Calculated properties

1. interstitial H atom close to the interface between Al2O3 and 4H-SiC(0001), Al2O3/4H-SiC(000-1) C-face interface 2, 3.8 Å into the amorphous Al2O3, neighbours 2 O at q = +1 and 1 O at q = -1: DFT (r2SCAN) (remark: one site in one model; shallow levels aren't counted; includes a wider rearrangement of the stack; involves a charge that breaks a bond of the interface's own; the H stays a proton, with its electrons on the stack's own atoms) trap charge state in equilibrium with E_F at E_v of 4H-SiC 1 e, defect charge state with the Fermi level at the conduction band edge of 4H-SiC -1 e
2. O interstitial at the coincidence-lattice interface between Al3Sc(111) and N-terminated wurtzite AlN(000-1), most energetically favourable site, 1 impurity atom per 1.16 nm², cell matching 4:13, misorientation 13.9°, strain on AlN 3.2%/3.2%: DFT (r2SCAN) (remark: an idealized interface, with no sites tried inside the AlN) closest O-Al separation at the solute atom 1.84 Å, closest O-Sc separation at the solute atom 2.12 Å, Bader charge on the O solute atom -1.70 e, Voronoi cell volume of the O solute 11.7 Å^3
3. ZrO2(-111) (monoclinic, hydroxylated, bridging OH at 4.5 nm⁻²), C atom (bonded to 2 H, C and Ga; C-C 1.53 Å, C-Ga 1.98 Å; one of 2 alike) of intact adsorbed GaEt3, θ = 0.75 nm⁻²: PBEsol ΔSCF on r2SCAN+rVV10 geometries (remark: not checked against measurements; a bond of the surface opens) C 1s chemical shift relative to C bonded to 2 H, C and Ga in gas-phase Ga(C2H5)3 -1.47 eV
4. H-covered Ge(110), reaction Si2Cl6(g) + H* → SiCl3* + SiHCl3(g) (exchange with a surface group; the two bonds swap partners) at a surface Ge atom, 1.36 nm² cell: HSE06-D3(BJ)//r2SCAN+rVV10 with a ωB97M-V cluster correction (remark: not checked against measurements) activation energy from the adsorbed state 2.50 eV, energy of the transition state above the separated reactants 2.02 eV, E_b,rev referenced to the adsorbed products 3.02 eV, effective energy barrier including the desorption step (largest climb from any state to any later state) 2.50 eV
5. H-transfer step from adsorbed CH2CH(CH2)O to the Rh(100) surface, CH2CH(CH2)O* → CH2CH(CH)O* + H*: RPBE//rev-vdW-DF2 forward barrier E_a,fwd, referenced to the adsorbed reactant 0.74 eV
6. SiHCl2* → SiHCl* + Cl* on the Si/Ti-terminated C54-TiSi2(131) surface (lattice parameters a < b < c): RPBE//rev-vdW-DF2 (remark: not checked against measurements) Δ_rE for separately adsorbed species -0.94 eV
7. monoclinic Ga2O3, Na_Ga defect, Ga site with 6 O ligands, mean bond length 2.00 Å, net spin moment 1 μB when the charge is -1 and 0 μB when it is -2: HISS (remark: the host also self-traps holes; such values missed their lab check) vertical emission energy for radiative hole capture at charge state -2 0.72 eV, E_abs for hole photoemission to the valence band from q = -1 (vertical) 3.55 eV
8. Si, Cr_i-Al_Si pair, q = 0, C3v: PBEsol at r2SCAN's lattice length of the shortest Al–Si bond at the defect center in a supercell of 64 lattice sites with single-k-point sampling 2.358 Å
9. (101)-oriented alpha-cristobalite SiO2 with a silanol number of 4.9 OH/nm2 (all single silanols), reaction Al-O-H* + Zr(NMe2)4 → Al-O-Zr(NMe2)3* + HNMe2 (next cycle's ligand exchange; following O-H* + AlMe3 → O-AlMe2* + CH4 and then O-AlMe2* + H2O → O-AlMe(OH)* + CH4 and then O-AlMe(OH)* + H2O → O-Al(OH)2* + CH4; the grafted Al is bonded to one O and one OH of the surface), 1.63 nm² supercell: HSE06-D3(BJ)//r2SCAN+rVV10 (remark: not checked against measurements; other bonds change too; the starting surface has a lower form) energy of reaction ΔE_r (reactants and products both separated) -1.25 eV, energy of reaction with all products still adsorbed, relative to the isolated reactants -3.02 eV, ΔE_des (gaseous product) 1.77 eV
10. gas-phase dissociation SiCl2(OSiMe3) → SiCl2 + OSiMe3: CCSD(T)//ωB97X-D3(BJ) (remark: not checked against measurements) D_0 3.94 eV
11. InP, S_P-O_P pair, charge +1, spin 1/2, about Cs symmetry, nucleus: P with 4 In at 2.55 to 2.58 Å, 2.58 Å from the atom with the most spin, mean of 2 alike: hybrid DFT (HSE06) (remark: this charge is never the stable one; the isotropic part lacks core polarization) ³¹P A-tensor principal component of least magnitude 102 MHz, middle principal phosphorus-31 HFC value by magnitude 104 MHz, ³¹P principal hyperfine coupling constant (largest in magnitude) 145 MHz
12. 2H-MoS2 (space group P63/mmc), K on Mo's site: DD-RSH-CAM (remark: a lower state may be missing) lower limit of the stable charge states -2 e
13. bare amorphous Al2O3, one impact of a neutral 15 eV Ar atom, incident along the normal, on a line that passes 0.79 Å from O 0.6 Å below the top and 0.88 Å from Al 1.2 Å below the top, slab at 0 K, depths below the host's highest atom, negative above it: r2SCAN molecular dynamics (remark: the total energy wasn't well conserved; one trajectory, not a mean; a learned potential made the glass) rise in potential energy 1.3 fs into the simulation -0.02 eV, rise in potential energy 8.9 fs into the simulation 0.12 eV, rise in potential energy 16.7 fs into the simulation 1.41 eV, rise in potential energy 25.4 fs into the simulation 5.00 eV, rise in potential energy 34.2 fs into the simulation 8.93 eV, rise in potential energy 46.5 fs into the simulation 6.44 eV
14. wurtzite-phase ZnO(0001) ALD starting surface with 5.6 bridging hydroxyls (OH) per nm², reaction O-InMe(dmp)* + H2O → O-In(OH)(dmp)* + CH4 (co-reactant's ligand exchange; following O-H* + InMe2(dmp) → O-InMe(dmp)* + CH4; the grafted In is bonded to one O and one OH of the surface; dmp = 3-dimethylaminopropyl), 1.08 nm² surface cell: RPBE//r2SCAN+rVV10 (remark: not checked against measurements; other bonds change too; the polar slab has an unscreened field; the reference surface relaxed to a lower form) E_rxn (separated products vs. separated reactants) -1.21 eV, E(adsorbed products) − E(separated reactants), before desorption -0.67 eV, energy required to desorb the gaseous product -0.54 eV
15. Ir_i in amorphous Ta2O5, q = +3, midgap Fermi level, mean over the most stable site in each supercell: r2SCAN+rVV10 on r2SCAN geometries (remark: not checked against measurements; a learned potential made the glass) solution energy with respect to elemental bulk Ir 2.11 eV, solution energy with a gas-phase Ir atom as reference -5.47 eV
16. Ir (space group #225), complex of substitutional Al_Ir with off-centre F_Ir, 108 atoms in the defect-free supercell: PBEsol on rescaled r2SCAN geometries (remark: the same calculation in r2SCAN missed its lab check on indium's pairs in Cu and Ag; may include binding to the vacancy beside F) binding energy of the lowest-energy configuration found (positive = attractive) 0.883 eV
17. (110) surface of NiF2, reaction Ni(PMe3)* + 2 F* → Ni vacancy + NiF2(PMe3)(g) at a top Ni atom (originally bonded to 5 F), 1.20 nm² surface cell: ωB97M-V//r2SCAN+rVV10 (remark: not checked against measurements; a structure isn't fully relaxed; another spin state is close in energy) ΔE_des of the etch product 6.45 eV
18. wurtzite ZnS doped with 33.3% Cd on the cation sites, zero pressure, single Zn32Cd16S48 SQS realization, lowest switching path found with all atoms free to move independently, 48 f.u.: HSE06 on r2SCAN+rVV10 geometries (remark: not checked against measurements) polarisation switching barrier 67.3 meV per formula unit
19. reactant complex (RC) of the protolysis Sn(CH3O)3Cl(g) + CH3OH(g) → Sn(CH3O)4(g) + HCl(g), singlet state: ωB97X-D3(BJ) S_rel (298 K, 1 bar, separated reactants as zero) -161.2 J/(mol K), overall charge on the first reactant's atoms by Hirshfeld (stockholder) partitioning -0.21 e
20. Zn4SeS3 (space group #215), vanadium substituting for zinc, chemically ordered alloy: DD-RSH-CAM (remark: less sure for a partly filled d or f shell; this method missed its lab check) (+1/0) defect level above the top of the valence band 1.83 eV, (+1/0) defect level below the bottom of the conduction band 1.88 eV
21. orthorhombic Sb2Se3 (space group Pnma), vanadium (V, which isn't a vacancy) on Sb's site, on the 4c site with 5 Se neighbours at a mean 2.84 Å: hybrid DFT (HSE06) (remark: this method missed its lab check) highest thermodynamically stable charge state 1 e
22. P42/nmc polymorph of ZrO2 with an overall cation-site Al occupancy of 6.25%, a compensating O-site vacancy fraction of 1.56% and the dopants ordered to fill contiguous cation planes one at a time, perpendicular to the polar polymorph's c axis, Zr30Al2O63 periodic cell, no epitaxial constraint, relaxed lattice: r2SCAN+rVV10 (remark: this method missed its lab check) ΔE vs. Pca2_1 3.7 meV per formula unit
23. cleavage of SiF3-SiH2PH2 at its Si-Si bond by HF2⁻ in water, as a cluster model for phosphorus-doped silicon, 3 additional explicit H₂O, etchant at 1 mol L⁻¹, alternative pathway (associative) rather than the lowest found: r2SCAN-D4/SMD//B3LYP-D4 (remark: this method missed its lab check; rough, as a constrained structure stands in for a saddle) ΔG‡ at 25 °C (maximum rise in G from the reactants or any prior minimum) 51.2 kJ mol⁻¹
24. HfO2/SiO2 on Si0.75Ge0.25(001) pseudomorphically strained to Si, Si atom (bonded to 1 O at 1.63 Å, 1 C at 1.86 Å and 2 Ge at 2.37 Å; bonded to the added C; 0.4 Å into the Si0.75Ge0.25 from the Si0.75Ge0.25/SiO2 interface at the channel's lower face) at a Si dangling bond (backed by two Ge and one O) with added CH3 (charge 0; 1.1 Å into the amorphous SiO2 from the Si0.75Ge0.25/SiO2 interface at the channel's lower face) in a stack: r2SCAN ΔSCF on HSE06 geometries (remark: atoms' shifts narrowly missed their lab check; one small model of the interface; the alloy is an ordered stand-in; the frozen core made Si's shifts 12% too large in test molecules) Si 2p BE shift vs. the same atom without the defect -0.09 eV
25. Mo(111) with one Mo atom 0.7 Å below the surface replaced by In: RPBE on rescaled rev-vdW-DF2 geometries (remark: the same calculation in rev-vdW-DF2 missed its lab check on pure metals) substitution energy of In for Mo (In referenced to gas-phase InH3 minus 3/2 H2, Mo to solid Mo) -1.71 eV, impurity segregation energy, E(this site) − E(same site type 5.2 Å deep) -1.56 eV
26. ZnInGaO4 (space group R3m), Pb on Zn's site, ordered model, charge +2, no free-carrier scattering, 1e20 defects/cm³: r2SCAN + T-matrix and Boltzmann transport (remark: this method missed its lab check on dopants that give free carriers; the defect's scattering is probably a little low; the real, disordered material conducts heat much less well) mean phonon relaxation rate due to defect scattering at 0.5 THz 0.054 ns⁻¹, mean phonon relaxation rate due to defect scattering at 1 THz 1.3 ns⁻¹, mean phonon relaxation rate due to defect scattering at 1.5 THz 19 ns⁻¹, mean phonon relaxation rate due to defect scattering at 2 THz 150 ns⁻¹, mean phonon relaxation rate due to defect scattering at 3 THz 69 ns⁻¹, mean phonon relaxation rate due to defect scattering at 4 THz 70 ns⁻¹
27. W (space group #229), ordered alloy with P substituting for 1 of 16 W atoms, neutral W15P supercell, space group Pm-3m, uniaxial tension along [100], transverse stresses relaxed: RPBE (remark: not checked against measurements; earlier instabilities weren't tested) theoretical tensile strength, taken at the first true-stress peak 22.0 GPa, engineering strain corresponding to the ideal tensile strength 13.3 %, relative change in ideal tensile strength (ITS) compared with the undoped material -19.8 %
28. gaseous YCl2(NHtBu), name: (tert-butylamido)dichloroyttrium: CCSD(T)//ωB97X-D3(BJ) (remark: not checked against measurements) vertical ionization energy 8.91 eV, AIE (cation rearranges) 8.11 eV, vertical EA 0.89 eV, adiabatic electron affinity (AEA) 1.07 eV, VDE (anion) 1.42 eV
29. amorphous In-Zn oxide (In:Zn = 1:2), O atom (bonded to 4 Zn at 1.93 to 2.00 Å), defect-free, quenched sample 3: LAK on r2SCAN geometries (remark: such values missed their lab check; a learned potential made the glass; the sign means little, as η is near 1) ¹⁷O quadrupolar coupling constant C_Q 1.90 MHz
30. a-C:H with 36 at.% H (modeled as C96H54), reaction C=C + HCl → C(Cl)-CH of one molecule with one C=C bond, at one 1.37 Å bond picked for a low product, with the attacked C bonded to 1 H and 2 C, and the double bond's other C to 3 C at angles of 108° and 127° to the bond: r2SCAN+rVV10 (remark: the glass is a bond-switching model) ZPVE contribution to the reaction energy ΔE_r (w.r.t. the gas-phase reactant and guest-free glass) 0.20 eV
31. Zn2SnO4 (P4122) with Ga on 6.25% of the Zn sites (1.5×10²¹ cm⁻³), periodic array of neutral dopants, site beside 6 O, at the undoped r2SCAN lattice, site symmetry 2, no spin-orbit coupling: LAK on r2SCAN geometries (remark: not checked against measurements; another form is close in energy, and other methods may prefer it) VBM shift upon doping, with host-core alignment -0.085 eV, unfolded spectral weight of the valence band maximum 92 %, percentage contribution of gallium to the valence band maximum (VBM) 0.2 %, ΔE_CBM (doped minus undoped, host cores aligned) -0.122 eV, remaining spectral weight at the bottom of the conduction band 99 %, atom-projected weight of Ga at the conduction band edge E_C 2.6 %
32. rutile GeO2 (space group P42/mnm), Si on Ge's site next to a vacancy of Ge, charge -3, spin 1/2, about C1 symmetry, nucleus: Ge with 6 O at 1.85 to 1.96 Å, 3.66 Å from the atom with the most spin: PBEsol on HSE06 geometries (remark: the isotropic part lacks core polarization) ⁷³Ge Fermi contact hyperfine interaction 1.83 MHz, ⁷³Ge dipolar hyperfine constant T (A∥ = a_iso + 2T) -0.03 MHz